When ZnCd$_2$S$_3$ in Imm2 is calculated with r²SCAN+rVV10, the heat of formation is -0.84 eV/atom.
When Cr47FeC48 in P-62m is calculated with r2SCAN meta-GGA, the volume per atom is 8.2 Å³ per atom.